{"compound": "HfZr2TiTe8", "space_group": "P2/m", "method": "LDA", "remark": "doubtful: it includes the strain energy of another functional's geometry", "enthalpy of formation [eV atom⁻¹]": -0.83}